{"compound": "AgVP2S6", "space_group": "P2/c, No. 13", "method": "r2SCAN+rVV10", "electron mass within layers [m_e]": 7.1, "electron density of states mass [m_e]": 3.9, "effective density of conduction states at 300 K [per cm³]": 1.9e+20, "distance to the next conduction band of its spin [eV]": 1.04, "hole mass [m_e]": 2.6, "hole mass within layers [m_e]": 2.6}